DFT results

amorphous InGaZnO₄ with a low mass density of 5.53 g cm⁻³, O atom (bonded to 1 In, 1 Ga and 1 Zn; 3.34 Å from the defect) at an O vacancy (charge +2; the missing O was bonded to 2 In and 2 Zn; nearest metals In at 2.0 Å, Zn at 2.5 Å, In at 2.6 Å, Zn at 3.1 Å and Zn at 3.3 Å) | r2SCAN meta-GGA (remark: such values missed their lab check; a learned potential made the glass; includes a lasting rearrangement of the glass) | C_Q(¹⁷O) -4.22 MHz | ηQ 0.82
gas-phase dipolar dissociation e⁻ + FeCl₂(CO) → FeCl₂⁻ + CO⁺ + e⁻ | r2SCAN-D4//ωB97X-D3(BJ) (remark: not checked against measurements) | thermodynamic energy threshold E_thr at 0 K 12.52 eV
Ta ad-cluster of 2 atoms on a freestanding MoS₂ sheet one layer thick, lacking one in 16 of its top S atoms, lowest form found, unreacted with the surface | r2SCAN+rVV10 (remark: this method missed its lab check; each separated part has a vacancy of its own; rests on an intact structure that is metastable against reacting with the surface; the flat form isn't level) | −E_form per atom of the adsorbed cluster, relative to isolated adatoms (positive = stable) -0.51 eV | energy required to detach a single atom from the cluster onto the bare surface as an isolated adatom -1.02 eV
CpH adsorbed on Al-terminated Al3Ti(110) | detailed balance with unit sticking on rev-vdW-DF2 (remark: this method missed its lab check on binding energies) | log₁₀ of the desorption rate coefficient in s⁻¹ at 200 °C 8.9 | log₁₀ of the desorption rate coefficient in s⁻¹ at 300 °C 10.3 | log₁₀ of the desorption rate coefficient in s⁻¹ at 400 °C 11.3
interstitial H near the interface of Al2O3 on As-terminated In0.5Ga0.5As(001), 1.3 Å into the In0.5Ga0.5As from interface 2, the lower As-terminated (001) face of In0.5Ga0.5As against Al2O3, bonded to 1 As at charge +1, bonded to 1 As at charge -1 | HSE06 hybrid DFT (remark: one site in one model) | spin-only total magnetic moment of the supercell, charge state +1 0.00 Bohr magnetons | nearest-neighbor distance of the H atom, to As, charge state +1 1.523 angstrom | q_IAO(H), charge state +1 0.00 e
gaseous CrF2, name: chromium difluoride | ωB97X-D3(BJ) | q_Hirshfeld(Cr) 0.70 e | Hirshfeld charge on each F atom -0.35 e | integrated spin density on the Cr atom (Hirshfeld partitioning) 3.89 | Hirshfeld spin population per F atom 0.06
polar orthorhombic (Pca21) Hf0.5Zr0.5O2 with Tb on 12.5% of the cation sites and compensating vacancies on 3.12% of the O sites, stress-free, one quasi-random Hf14Zr14Tb4O62 cell, single domain, axis 1 the long one and 3 along the polarization as counted from fluorite | r2SCAN+rVV10 (remark: not checked against measurements) | second-order elastic constant C44 74 GPa | second-order elastic constant C55 62 GPa | second-order elastic constant C66 99 GPa
amorphous Si₃N₄ functionalized with NH₂ (4.3/nm²) and NH (4.3/nm²), etch step (*N)3Si(NH2) + H2O(g) → (*N)3Si(OH) + NH3(g) (H2O replacing NH2), at the Si that starts bonded to N at 1.73, N at 1.73, N at 1.79 and N at 1.79 Å, whose 1.73 Å bond breaks, 1.16 nm² cell | rev-vdW-DF2//r2SCAN+rVV10 (remark: not checked against measurements; its edge-sharing tetrahedra may be unusually reactive; one patch of a glass that a learned potential made; one site of one small amorphous model; the surface is metastable, as it has a lower form) | ΣE(isolated products) − ΣE(isolated reactants) -0.53 eV | ΔE (separated reactants → adsorbed products) -0.83 eV | desorption energy of the gas-phase product 0.31 eV